| Crystal | System | Method | Remark | Excess specific resistance relative to the clean boundary [fΩ m²] | Specific resistance (resistance × area) [fΩ m²] | Average electron reflection coefficient [%] | Landauer–Büttiker conductance per unit area [×10¹⁵ S/m²] |
|---|---|---|---|---|---|---|---|
| S at the Σ9 symmetric tilt GB in bcc W with boundary plane (114) and tilt axis [1-10] | interstitial solute, N/A = 1.17 nm⁻² | PBEsol + Landauer transport | the same calculation in r2SCAN missed its lab check on pure metals' clean boundaries; may not be converged | 0.1 | 1.32 | 55.7 | 0.4219 |
| Ru at the coherent twin boundary of a Σ3 (111)[1-10] symmetric tilt bicrystal of fcc Ir | solute in place of Ir, solute density per area 5.21 nm⁻² | PBEsol+SOC + Landauer transport | the same calculation in r2SCAN missed its lab check on pure metals' clean boundaries; the solute hardly binds there; the solute's site lies off the boundary plane; may not be converged | 0.035 | 0.172 | 23.8 | 1.382 |
| fcc Cu Σ5 (210)[001] symmetric tilt grain boundary with Mo segregant | solute in place of Cu, solute density per area 7.0 nm⁻² | PBEsol + Landauer transport | the same calculation in r2SCAN missed its lab check on pure metals' clean boundaries; may not be converged | 0.893 | 1.03 | 54.5 | 0.5282 |
| Mo-decorated (11-21)[1-100] symmetric tilt grain boundary in hcp Ru | solute in place of Ru, solute density per area 4.77 nm⁻² | LAK + Landauer transport | the same calculation in r2SCAN missed its lab check on pure metals' clean boundaries; may not be converged | 0.093 | 0.491 | 43.6 | 0.8877 |
| Ta-doped Σ9 (221)[1-10] symmetric tilt grain boundary in fcc Rh | solute in place of Rh, solute density per area 2.31 nm⁻² | PBEsol + Landauer transport | the same calculation in r2SCAN missed its lab check on pure metals' clean boundaries; may not be converged | 0.109 | 0.516 | 53.7 | 1.039 |